DFT results

When a neutral v_Ru center (8-fold site) in rhombohedral GaRu3Sc4 (R-3m, no. 166) (relative to the pure elements, supercell of 32 atoms) is calculated with LAK (remark: doubtful: it includes the strain energy of another functional's geometry), the formation energy is 1.80 eV.